Simulation summary

Q: What does r2SCAN give for tetragonal Ho2Au2In (space group #127)?
A: The absorption cross section per unit volume of a small sphere in water from 400 to 700 nm is 20 μm²/μm³ and the absorption cross section per unit volume of a small sphere in water from 700 to 1350 nm is 4.3 μm²/μm³.